Calculated properties

When a neutral S-on-Ge antisite (site 1 of 4) in SnGe₄S₂Te₃ (Cm, No. 8) (30-atom cell) is calculated with HSE06 hybrid DFT, the calculated maximum gap around the Fermi energy is 0.252 eV and the calculated electronic gap between occupied and empty levels is 0.000 eV.

We ran BLYP on Pb₄Sn₂S₃Te₃ (P3m1, No. 156) and found that its calculated maximum gap around the Fermi energy is 0.321 eV and its calculated electronic gap between occupied and empty levels is 0.321 eV.

We ran HSE06 hybrid DFT on a Hf-on-Al substitution in WAlO₄ (C2/m, No. 12) (1 in 6) (remark: doubtful: the cell's symmetry or starting geometry may have kept it from a lower structure) and found that its calculated maximum gap around the Fermi energy is 0.708 eV, its calculated electronic gap between occupied and empty levels is 0.000 eV, its cell spin magnetic moment is 3 μB and its largest atomic spin magnetic moment is 0.539 μB.

We ran AK13 on Sb substituting for Se (site 2 of 3) in SrSn4Se5 (C2/m) (1 in 15) (remark: doubtful: the cells may differ in a second way, such as a distortion that only some of them made, so their differences needn't come from the stated change) and found that its calculated maximum gap around the Fermi energy is 0.881 eV.

When a W-on-Ti substitution in magnesium orthotitanate (P4₁22, No. 91) (1 in 4) is calculated with r2SCAN+SOC, the calculated maximum gap around the Fermi energy is 3.027 eV and the calculated electronic gap between occupied and empty levels is 0.487 eV.

When Al substituting for Zn in Ba2ZnNAs (P21/m) (1 in 8) is calculated with HSE03, the calculated maximum gap around the Fermi energy is 0.938 eV and the largest atomic spin magnetic moment is 0.017 μB.

When ScIn₂AlN₄ (Amm2, No. 38) is calculated with HSE06 hybrid DFT, the calculated maximum gap around the Fermi energy is 2.341 eV and the calculated electronic gap between occupied and empty levels is 2.341 eV.

We ran HSE06 hybrid DFT on a Hf-on-Ca substitution in CA2 (C2/c, No. 15) (1 in 4) (remark: doubtful: the moment doesn't fit the electron count, so bands are partly filled on this k-mesh) and found that its calculated maximum gap around the Fermi energy is 4.714 eV, its calculated electronic gap between occupied and empty levels is 0.000 eV, its cell spin magnetic moment is 0.750 μB and its largest atomic spin magnetic moment is 0.651 μB.